According to DFT-PBEsol, MnNiSe3 [R-3] has a total magnetic moment per atom of 0.52 μB/atom.
According to DFT-PBEsol, a manganese-for-tin substitution (Mn$_{Sn}$) in stannite SnCdCu$_2$S$_4$ (1 in 4) has a substitutional energy of 0.21 eV.
At the TM level, the rhombohedral Cd$_3$Mg$_2$Se$_3$Te$_2$ (11-20) surface [R3m] (6.6 Å film) shows a VBM depth below vacuum of 5.61 eV.
According to hybrid DFT (HSE06), a neutral hafnium-site vacancy (V$_{Hf}$) (site 3 of 3) in monoclinic Hf$_5$Te$_8$ [C2/m] (26-atom cell) has an electronic density of states near the Fermi level (within about 0.4 eV) of 0.265 states/eV per atom.
At the DFT (r2SCAN) level, the orthorhombic NiNbTa (010) surface [Fddd] (6.3 Å film) shows a surface energy σ of 2.73 J/m2.
According to DFT-PBEsol, a neutral copper-site vacancy (V$_{Cu}$) (site 3 of 3) in tetragonal InZn$_3$Cu$_4$La$_2$ [P-4m2] (30-atom cell) has an electronic density of states near the Fermi level (within about 0.4 eV) of 0.672 states/eV per atom.
At the rev-vdW-DF2 level, a neutral native silver interstitial (Ag$_{i}$) in monoclinic Ag$_2$Pd$_7$Ca$_3$ [C2/m] (36-atom cell, from the pure elements) (remark: doubtful: it includes the strain energy of another functional's geometry) shows an E$_f$ of 1.02 eV.
At the rVV10 level, an antimony-for-selenium substitution (Sb$_{Se}$) (site 2 of 2) in hexagonal ZrSe$_2$ [P6$_3$/mmc] (1 in 24) shows an electronic density of states near the Fermi level (within about 0.4 eV) of 0.433 states/eV per atom.
At the SG4 level, a (001) film of NbV6Mo2 (about 9 Å thick (on the ordered crystal's own axes), with Ta for the outermost V) shows a work function of 3.57 eV.
At the AM05 level, orthorhombic PtRh$_2$ [Pnma] shows a theoretical E$_g$ of 0.00 eV.
According to MGGAC, the (101) surface of Ta4Mn [I4/m] (8.6 Å film) has an electronic density of states near the Fermi level (within about 0.2 eV) of 0.866 states/eV per atom.
According to vdW-DF-cx, tetragonal TiZr$_2$Si$_2$ [P4/mbm] (remark: doubtful: it includes the strain energy of another functional's geometry) has a mixing energy relative to Ti$_3$Si$_2$ and Zr$_3$Si$_2$ in the P4/mbm structure of -0.042 meV/atom.
According to SevenNet-l3i5+D3(BJ) (machine-learned potential), monoclinic YHOSe [P2$_1$/m] has a lowest zone-center optical phonon frequency (negative if imaginary) of 85.21 1/cm.
According to PBEsol+SOC, the (100) surface of RbGdTe4 [P4/nbm] (10.1 Å film) has an electron affinity χ of 4.05 eV.
At the DFT (r2SCAN) level, the neutral nitrogen interstitial (N$_{i}$) in tetragonal AlNiRh$_2$ [P4/mmm] (32-atom cell) shows a largest atomic shift in the host crystal of 0.216 Å.
At the vdW-DF3-opt1 level, the orthorhombic NbTa$_2$AsP$_2$ (010) surface [Amm2] (19.9 Å film) (remark: doubtful: it includes the strain energy of another functional's geometry) shows a surface energy σ of 2.84 J/m2.
At the r²SCAN+D3(BJ)-ATM level, a nitrogen-for-oxygen substitution (N$_{O}$) in cubic Cu$_3$Ru$_4$O$_{12}$ [Im-3] (1 in 24) shows an electronic density of states near the Fermi level (within about 0.4 eV) of 0.609 states/eV per atom.
According to hybrid DFT (HSE06), an arsenic-for-sulfur substitution (As$_{S}$) in orthorhombic HgAg$_2$SiS$_2$Se$_2$ [Fmm2] (1 in 8) (remark: doubtful: it includes the strain energy of another functional's geometry) has a substitutional energy of 1.67 eV.
According to DFT-PBEsol, a (001) film of Pd2Au5Ag2 (about 8 Å thick (on the ordered crystal's own axes), with Cu for the outermost Au) has a theoretical E$_g$ of 0.00 eV.
According to DFT-PBEsol, a (110) surface slab of In$_4$ZnCa$_5$ (about 8 Å thick) has a work function of 3.45 eV.
According to hybrid DFT (HSE06), rhombohedral Ga$_3$InSb$_4$ [R3m] has a theoretical largest eigenvalue gap in the neighborhood of the Fermi level of 0.353 eV and a theoretical energy of the lowest unoccupied state relative to the highest occupied state of 0.353 eV. When Ga0.75In0.25Sb (alloy, F-43m) is measured, the band gap is 0.5 eV (polycrystal, 300 K, electrical and optical).
According to DD-RSH-CAM, hexagonal Hg$_2$NCl [P6$_3$/mmc] has a theoretical E$_g$ of 3.43 eV.
At the rVV10 level, rhombohedral Pd$_2$Mo [R-3m] shows a cell volume per atom of 15.8 Å3/atom.
At the DFT (r2SCAN) level, a neutral yttrium-on-magnesium antisite defect (Y$_{Mg}$) in rhombohedral ZnPd$_4$YMg$_2$ [R-3m] (32-atom cell) shows an electronic density of states near the Fermi level (within about 0.4 eV) of 0.406 states/eV per atom.
At the r²SCAN+SOC level, the tetragonal Nb$_3$Si$_2$ (100) surface [P4/mbm] (10.1 Å film) (remark: doubtful: it includes the strain energy of another functional's geometry) shows a surface energy σ of 2.59 J/m2.
At the DFT (r2SCAN) level, monoclinic BiAg$_5$Te$_6$ [C2/m] shows a minimum atomic pair distance r$_{min}$ of 2.839 Å.
At the SevenNet-0 (machine-learned potential) level, the (10-10) surface of beta-Nb2C [P-31m] (10.9 Å film) shows a surface energy σ of 2.39 J/m2.
According to MS-B86bl, the hexagonal Pt$_2$SrGe (10-10) surface [P6$_3$/mmc] (11.3 Å film) (remark: doubtful: it includes the strain energy of another functional's geometry) has a surface energy σ of 1.33 J/m2.
According to MACE-MPA-0 (machine-learned potential), Ir4Sn3Pb [Imm2] has a polycrystalline transverse sound velocity of 1.982 km s⁻¹ and a Debye temperature from elastic constants of 242.8 K.
At the DFT (r2SCAN) level, a (010) surface slab of MgSiPAs (about 8 Å thick ({110} on the underlying tetragonal axes), with Sb for the outermost As) shows a theoretical E$_g$ of 1.02 eV.
At the DFT-PBEsol level, a bromine-for-tellurium substitution (Br$_{Te}$) in monoclinic PdCs$_2$SeTe [Cm] (1 in 7) shows a net magnetic moment of the simulation cell (spin only) of 0.985 μ_B and a largest on-site spin moment of 0.190 μ_B.
At the rev-vdW-DF2 level, a two-dimensional (2D) nanosheet of rhombohedral PtNa$_2$I$_6$ [R-3] (1 layer) shows a VBM depth below vacuum of 6.47 eV.